Calculated properties

Crystal, Case, Method, Remark, Core-level Zn 2p binding-energy shift (relative to its element's mean in the defect-free film) [eV]
amorphous InGaZnO4 of low density (5.24 g/cm³), "Zn atom (neighbours O at 1.98, 2.04, 2.09 and 2.14 Å; nearest metal Zn at 2.90 Å; 1.67 Å from the defect) at an O vacancy (charge +2; the missing O was bonded to 2 Ga and 1 Zn; nearest metals Zn at 1.7 Å, Ga at 2.6 Å, Ga at 2.8 Å, Ga at 3.6 Å and Ga at 3.7 Å)", LAK ΔSCF on r2SCAN geometries, "not checked against measurements; a learned potential made the glass; includes a lasting rearrangement of the glass; without the cell's charged background, about 0.2 eV higher per unit of positive charge", 0.90